Computed values

[optB88-vdW//r2SCAN+rVV10] amorphous SiO2 with 4.1 OH per nm², tricarbonyl(trimethylenemethane)ruthenium adsorbed on a full inhibitor layer of 2,2,6,6-tetramethyl-3,5-heptanedione (enol) (bound by Hthd + OH* → C11H19O2* + H2O; 1.4 per nm²), 1.45 nm² cell (remark: not checked against measurements; one patch of a glass that a learned potential made; the reference layer relaxed to a lower form; the slab has a lower form): non-dissociative adsorption energy (negative if bound) = -0.75 eV
[optB88-vdW//rev-vdW-DF2] CH3Br/t-WSi2(112) (Si-terminated) (remark: the same calculation in rev-vdW-DF2 missed its lab check): adsorption energy E_ads (negative = bound) = -0.46 eV, reaction energy to form it from the gases CH4, HBr and H2 = 0.27 eV
[r²SCAN] low-density amorphous InGaZnO4 (4.75 g/cm³), O atom (bonded to 1 In and 2 Ga; to 1 In, 2 Ga and 1 Zn without the defect; 3.22 Å from the defect) at interstitial H (charge -1; as a hydroxyl; nearest metals In at 2.5 Å, Zn at 2.5 Å, In at 2.8 Å, Ga at 2.9 Å and In at 3.0 Å) (remark: not checked against measurements; a learned potential made the glass; metals trap two of the electrons, and in HSE06 such forms are almost never as stable as charge +1; without the cell's charged background, about 0.2 eV higher per unit of positive charge; with the core hole its sign may differ): initial-state O 1s core-level binding energy shift relative to the O average in the defect-free film = -0.15 eV, initial-state ΔBE(O 1s) vs. the same atom without the defect = -0.09 eV
[HSE06-D3(BJ)//r2SCAN+rVV10] (111) BaF2, reaction Ba* + 2 F* + Al(CH3)3(g) → Ba vacancy + BaF(CH3)(g) + AlF(CH3)2(g) at a top Ba atom (originally bonded to 7 F), 1.48 nm² cell (remark: r2SCAN+rVV10 missed its lab check on which materials etch): energy change of the overall reaction per etched atom = 6.62 eV
[r²SCAN] amorphous Ga2O3, Ga atom (bonded to 4 O; 3.57 Å from the defect) at an O vacancy (charge 0; the missing O was bonded to 3 Ga; nearest metals Ga at 1.1 Å, Ga at 1.7 Å, Ga at 2.6 Å, Ga at 3.1 Å and Ga at 3.5 Å) (remark: such values missed their lab check; a learned potential made the glass): NQCC C_Q for Ga-71 = 17.3 MHz, η (EFG) = 0.54
[HISS] V_O in a-In-Ga-O (In:Ga = 3:1), mean over sites, Fermi level at the conduction band minimum, against ½O2 (remark: a learned potential made the glass; not checked against measurements): E_f (q = +2) = 3.64 eV
[HSE06] monoclinic HfO2 (P21/c), F on O's site next to N on O's site, charge +1, spin 1/2, on the O site with 3 Hf at a mean 2.08 Å and the O site with 3 Hf at a mean 2.08 Å, about C1 symmetry, nucleus: O with 3 Hf at 2.03 to 2.15 Å, 2.72 Å from the atom with the most spin (remark: this charge is never the stable one): l = 1 component of the spin population in the atom's PAW sphere = 0.036 electrons
[PBEsol ΔSCF on r2SCAN geometries] alpha-Al2O3 (R-3c), As on O's site, charge -1, atom: O with 4 Al at 1.78 to 2.20 Å, 2.8 Å from the defect (remark: such values missed their lab check): ΔEB(O 1s) relative to the perfect crystal = -1.15 eV
[ωB97M-V/SMD//B3LYP-D4] the aqueous cleavage of the Si-C bond of Si(CH3)3-CH3 (a cluster model of a low-k organosilicate) by F⁻, 3 further explicit waters, etchant at 1 mol/L, direct path with no adduct (remark: this method missed its lab check; B3LYP-D4 and ωB97M-V disagree, so the saddle may be misplaced): electronic part (gas phase) of the Gibbs activation barrier at 25 °C = 78.4 kJ/mol, continuum solvation contribution to ΔG‡ at 25 °C = 57.4 kJ/mol, ZPE correction to the activation free energy at 25 °C = 0.1 kJ/mol, thermal enthalpy term ΔH‡_therm of the Gibbs energy of activation at 25 °C = -2.6 kJ/mol, entropy term (-TΔS) of the free energy barrier at 25 °C = 60.3 kJ/mol
[r2SCAN+rVV10] TiN(111), with a full layer of O in the places of the next N, and H on one O in three, surface Ti atom (bonded to 2 O and 3 N, and to N of the adsorbate; 1.0 Å below the adsorbate-free surface's top heavy atom; one of 2 alike) beside adsorbed atomic N, coverage 1.08 per nm² (remark: an idealized termination; a bond of the surface opens): minimum Ti–O bond length = 1.95 angstrom, longest Ti–O bond = 2.01 angstrom, minimum Ti–N bond length = 2.09 angstrom, longest Ti–N bond = 2.25 angstrom, Ti–N bond length to the adsorbate = 1.94 angstrom
[rev-vdW-DF2] reaction 4 IrSi(s) + SiH4(g) → Ir4Si5(s) + 2 H2(g) (remark: not checked against measurements): electronic energy change of the reaction, ΔE = -0.71 eV, reaction free energy at 200 °C with each gas at 1 bar = -1.12 eV, reaction free energy at 300 °C with each gas at 1 bar = -1.20 eV, reaction free energy at 400 °C with each gas at 1 bar = -1.28 eV
[LAK + Landauer transport] the bcc Mo(110) / C11b Re2Al(103) junction, listed from the bottom up, matched at 6:2 surface cells, strained by up to 2.8%, close-packed rows parallel (remark: the same calculation in r2SCAN missed its lab check on sharp joins of pure metals; an idealized interface): areal resistance = 1.89 fΩ m², mean electron reflection probability for incidence from the lower Mo = 72.8 %, mean electron reflection probability for incidence from the upper Re2Al = 46.4 %, G/A (Landauer) = 0.3156 ×10¹⁵ S/m²
[one-shot HSE06 on r2SCAN+rVV10 orbitals and geometries] a free-standing (101) film of 5 cation layers cut from tetragonal (P42/nmc) Hf0.5Zr0.5O2, indexed on a 3.6 × 3.6 × 5.2 Å cell, Hf and Zr in alternate planes, with 2 × (O replaced by 2 F) on each face per 45 Å² cell (remark: not checked against measurements; the k-mesh can miss a band edge): ionisation energy I measured to the upper of the slab's two vacuum levels = 9.97 eV, IP (surface with the lower vacuum level) = 9.93 eV, EEA on the high-vacuum-level side of the film = 3.71 eV, E_vac − E_CBM on the side where the vacuum level is lower = 3.68 eV, theoretical E_gap (counting any surface states) = 6.3 eV
[r2SCAN+rVV10] O vacancy in the vicinity of the a-InGaZnO4/a-SiO2 interface, 0.8 Å into the amorphous InGaZnO4 from interface 1, total charge 0, reaction: among the atoms of the O vacancy + H2, a step that breaks Ga-H, In-O, In-O, In-Si and O-H and forms Ga-H, In-O, In-O and Si-H (remark: one path at one site in one model; not checked against measurements): formation energy of the initial state from the neutral site and gas-phase H2 = -0.55 eV, energy of the final state with respect to the neutral site plus free H2 = -0.81 eV
[r2SCAN+rVV10] initially bare Cu(110), after adsorbing 8.4 N per nm², 0.72 nm² cell (remark: a rebuilt layer, which a real surface needn't reach): ⟨q_Bader⟩, added N, CN_Cu = 4 = -1.20 e, d(N-Cu), mean for added N bonded to 4 Cu = 1.826 angstrom
[HSE06 on r2SCAN geometries] GaN:Te (P6_3mc, N_Te = 9.2×10²⁰ cm⁻³, substitutional on 2.08% of the N sublattice), periodic array of neutral dopants, at the undoped r2SCAN lattice, no spin-orbit coupling (remark: not checked against measurements): EF − EC = 1.141 eV
[PBE0-D3(BJ)] gas-phase reaction ZrHCl3 → ZrHCl2 + Cl: Zr-Cl bond length to the leaving ligand in the reactant = 2.316 angstrom, summed Wiberg-Mayer bond order to the departing ligand = 1.07, inverse compliance constant of the breaking bond = 245 N/m, total Bader charge of the departing ligand in the reactant complex = -0.60 e, De (frozen fragment geometries) = 514 kJ/mol
[PBEsol] Pt(111), with a quarter layer of O in fcc hollows (2×2), band of the antisymmetric Pt-O stretch of O bonded to three Pt (8 modes per cell), 1.1 nm² cell (remark: not checked against measurements): infrared intensity I⊥ (per cell, field perpendicular to the surface plane) = 0.0 km/mol
[RPA+rSE@PBEsol//r2SCAN+rVV10] H2O on the Si(100)-(2×1):H surface, one H on every dimer atom, coverage 0.85 per nm², intact (remark: not checked against measurements): adsorption energy (negative if bound) = -0.26 eV
[rev-vdW-DF2 on r2SCAN+rVV10 geometries] non-crystalline SiCN hydrogenated to 21 at.% H (cell formula Si46N32C26H28), reaction Si-N + NH3 → Si-NH2 + H-N of one molecule with one Si-N bond, at one 1.84 Å bond picked for a low transition state, with the attacked Si bonded to 1 N and 3 C, and the leaving N to 3 Si at angles of 84° and 132° to the bond (remark: not checked against measurements; the glass is a bond-switching model; this glass's gap and easiest reactions may be those of defects): pre-reactive complex energy relative to the separated reactants (free molecule and empty glass) = -0.20 eV
[LAK on r2SCAN geometries] non-crystalline Ga-Zn oxide of metal composition Ga:Zn = 1:5, Zn atom (bonded to 4 O; 3.85 Å from the defect) at an O vacancy holding one H (charge -1; as H on metal; the missing O was bonded to 4 Zn; nearest metals Zn at 1.4 Å, Zn at 1.6 Å, Zn at 1.8 Å, Zn at 2.2 Å and Zn at 3.6 Å) (remark: such values missed their lab check; a learned potential made the glass; metals trap two of the electrons, and in HSE06 such forms are almost never as stable as charge +1; the sign means little, as η is near 1): ⁶⁷Zn quadrupolar coupling constant C_Q = 35.5 MHz
[PBEsol] wurtzite-type ZnO with magnesium substituted on 16.7% of the cation sites, (0001) film at -3% biaxial strain, one quasi-random Zn40Mg8O48 cell, single domain (remark: not checked against measurements): piezoelectric modulus e33 = 0.95 C/m², piezoelectric modulus e31 = -0.82 C/m², piezoelectric modulus e15 = -0.62 C/m², piezoelectric stress constant e31,f of a clamped thin film = -1.24 C/m²
[RPBE//rev-vdW-DF2] CH2NH2 adsorbed on Si-terminated Mo3Si(110) (remark: the same calculation in rev-vdW-DF2 missed its lab check): reaction energy to form it from the gases CH4, NH3 and H2 = 1.05 eV
[HSE06 ΔSCF on r2SCAN+rVV10 geometries] gaseous trichloro(propyl)silane (Si(nPr)Cl3), Cl atom (bonded to Si; one of 3 alike), isolated molecule: EB(Cl 2p3/2) (E_vac = 0, calibrated to one experimental line) = 206.15 eV, Cl 2p3/2 core-electron binding energy shift (ΔCEBE) relative to Cl bound to H in an isolated HCl molecule = -1.24 eV
[ωB97M-V//PBE0-D3(BJ)] the gas-phase reaction Pd(mmp)2 → Pd(mmp) + mmp, mmp: 1-methoxy-2-methyl-2-propoxo (remark: not checked against measurements; unsure, as CCSD(T) disagrees): reaction enthalpy for bond cleavage at 298 K = 308.5 kJ/mol, Gibbs free energy change of the reaction at 298 K and 1 bar = 236 kJ/mol, Gibbs free energy change of the reaction at 500 K and 1 bar = 185 kJ/mol, Gibbs free energy change of the reaction at 700 K and 1 bar = 135 kJ/mol
[CCSD(T)//ωB97X-D3(BJ)] gas-phase reaction Al(CH3CH(CH3)O)(CH3)2 + SiH(NH2)3 → AlH(CH3)2 + Si(NH2)3(OCH(CH3)2), second reactant: a molecular model of a hydride on nitride; surface modeled: silicon nitride (remark: not checked against measurements): enthalpy change from reactants to products at 298 K = 22.7 kJ/mol
[rev-vdW-DF2] fragmentation of surface-bound Mo(NH2)F2 into surface-bound MoF2 and NH2 on the (001) face of beta-Mo2N terminated by molybdenum and nitrogen (remark: this method missed its lab check): intrinsic activation energy of the surface step, from the adsorbed reactant = 0.83 eV
[r2SCAN-D4//PBE0-D3(BJ)] gas-phase reaction Al(C2H5)2I → AlH(C2H5)I + C2H4 (remark: the same calculation in ωB97M-V missed its lab check on main-group barriers; the saddle lies below the separated products): Eyring activation enthalpy at 298 K (single step) = 120.0 kJ/mol
[r²SCAN] rocksalt-structured AlN with 16.7% of its cation sites taken by Mg and 16.7% by Si, stress-free, one quasi-random Al32Mg8Si8N48 cell (remark: not checked against measurements): a lattice parameter = 4.052 angstrom
[scalar-relativistic r2SCAN] pair of neutral Si and Y atoms in vacuum, lowest electronic state found, the interaction energy over the bare nuclei's repulsion (remark: not checked against measurements): screening function φ(1.8 Å) = 0.000470, screening function φ(2 Å) = -0.000193, screening function φ(2.2 Å) = -0.000527
[HSE06 on r2SCAN+rVV10 geometries] 2H-WS2 (P63/mmc) with Ta on 3.12% of the W sites (5.7×10²⁰ cm⁻³), bulk layered crystal, periodic array of neutral dopants, at the undoped r2SCAN+rVV10 lattice, no spin-orbit coupling (remark: not checked against measurements): M_rms·V_cell for dopant scattering of holes (q = 0.57 Å⁻¹, states 0.52 eV from Ev) = 120 eV Å³
[ωB97M-V//ωB97X-D3(BJ)] the gas-phase dissociation Ge(OEt)4 → Ge(OEt)3 + OEt (remark: not checked against measurements; a structure keeps a stray imaginary mode): bond dissociation energy at 0 K = 3.86 eV